compound & symmetry & case & method & remark & result & observed \\
\hline
Ti10Ga4Sn3 & Pmma & - & r²SCAN & - & formation enthalpy -0.5 eV/atom & - \\
Ho2ScHfRe6Os2 & P3m1 & (11-20) surface plane & r²SCAN & - & surface energy γ 2.6 J/m2 & - \\
BaNd2Sc2O7 & P4_2/mnm & - & r²SCAN & - & average volume per atom 14 Å³ per atom & - \\
BaPt5 & P6/mmm & - & r²SCAN & - & formation enthalpy -0.6 eV/atom & - \\
manganese(II) arsenate (Mn3(AsO4)2) & P4_332 & - & r2SCAN+U & the magnetic order is undecided & highest magnetic moment on any atom 4.18 μB; μ_0M_s 0.00 T; energy change from FM to the most stable non-FM ordering -25 meV per magnetic atom & - \\
laitakarite (Bi4Se2S) & - & - & r2SCAN+D4 & - & magnetic moment per atom 0.0 Bohr magnetons per atom & - \\
W3Se2S4 & Cm & - & vdW-DF3-opt2 & - & magnetic moment per atom 0.0 Bohr magnetons per atom & - \\
RbNa2Ba2H5Br2 & I4/mmm & - & r²SCAN & - & magnetic moment per atom 0.0 Bohr magnetons per atom & - \\
BaSr2TiO5 & I4/mcm & non-spin-polarized & r²SCAN & - & G 48.8 GPa; Young modulus 122 GPa & - \\
LiMg3V3O7 & R3 & - & r²SCAN & - & average volume per atom 9 Å³ per atom & - \\
TaNiP & Pnma & (112) surface plane, non-spin-polarized & GGA-PBEsol & - & work function Φ 4.7 eV & - \\
B27 titanium monosilicide & - & oxygen interstitial (O_i) & r²SCAN & - & binding energy Eb of one inserted O atom 1.42 eV; V(host + one O atom) − V(host) 10.3 Å³; total magnetic moment of the cell with one extra O atom relative to the pristine cell 0.00 μB & - \\
V3Re4Al & I4/mmm & (100) surface & r²SCAN & - & work function Φ 4.9 eV & - \\
wurtzite aluminum antimonide & P6_3mc & - & HSE & - & calculated smallest direct band-gap energy Eg,dir 1.65 eV; calculated SOC-corrected band gap 1.41 eV & AlSb (F-43m): band gap 1.62 eV (300 K); AlSb (zincblende, F-43m): smallest direct gap 2.22 eV \\
KTlLa2Se4 & P2/m & - & an optimally tuned hybrid with spin-orbit coupling & - & calculated Eg 2.6 eV & - \\
ε-zirconium dihydride & - & (213) surface plane & r²SCAN & - & work function Φ 3.3 eV & - \\
Li5Ti7Os6 & P4/mmm & - & r2SCAN+rVV10 & - & highest magnetic moment on any atom 0.39 μB; μ_0M_s 0.00 T; absolute spin polarisation at the Fermi level 0.00 %; energy change from FM to the most stable non-FM ordering -12 meV per magnetic atom & - \\
ThHf2O6 & P2_1/c & - & HSE & - & calculated Eg 5.8 eV & - \\
Na2PbS2 & P-3m1 & - & r²SCAN & - & volumetric mass density 4.33 g cm⁻³; energy relative to competing phases 22 meV/atom; cohesive energy per atom 3.18 eV/atom & - \\
yttrium metaphosphate (YP3O9) & C222_1 & - & r²SCAN & - & G 39 GPa; Young modulus 101 GPa & - \\
Nb4Fe5Ni2Si & C2/m & - & r²SCAN & - & average volume per atom 13 Å³ per atom & - \\
BaLaScOsSiO3 & P4/nmm & (001) surface & r²SCAN & - & work function Φ 1.1 eV & - \\
ordered Sn0.75Ge0.25O2 & P2/m & - & HSE & - & calculated smallest direct band-gap energy Eg,dir 2.87 eV; calculated SOC-corrected band gap 2.87 eV & - \\
Sr7GeN6 & Pbcn & - & r²SCAN & - & volumetric mass density 4.87 g cm⁻³; energy relative to competing phases -12 meV/atom; cohesive energy per atom 3.99 eV/atom & - \\
Zr3Bi & Cmcm & (010) surface & r²SCAN & - & surface energy γ 1.0 J/m2 & - \\
CaY3MgInSe8 & Pmc2_1 & - & HSE & - & calculated smallest direct band-gap energy Eg,dir 2.74 eV; calculated SOC-corrected band gap 2.61 eV & - \\
Cd3(BO3)N & R3m & - & r²SCAN & - & volumetric mass density 6.78 g cm⁻³; energy relative to competing phases 152 meV/atom; cohesive energy per atom 4.01 eV/atom & - \\
Ag2TiNb2O6F4 & Pc & - & r²SCAN & - & magnetic moment per atom 0.0 Bohr magnetons per atom & - \\
InTa3S6 & P-62m & - & r2SCAN+rVV10 & - & magnetic moment per atom 0.0 Bohr magnetons per atom & - \\
Na3Pr2YO6 & Fddd & (001) surface plane, against: Si & band alignment in G0W0 (on r2SCAN's bands) & 4f levels left out & E_vac − E_VBM at the G0W0 level 5.76 eV; electron affinity from one-shot GW -0.14 eV; G0W0 electron injection barrier from Si at the most stable facet 4.75 eV; G0W0 valence band offset Ev(Si) − Ev(material) for the most stable surface -0.18 eV; minimum band offset relative to Si (G0W0) -0.18 eV & - \\
Cd2HfO4 & Pbam & - & HSE & - & calculated Eg 2.9 eV & - \\
BiB7O12 & P1 & - & r²SCAN & - & magnetic moment per atom 0.0 Bohr magnetons per atom & - \\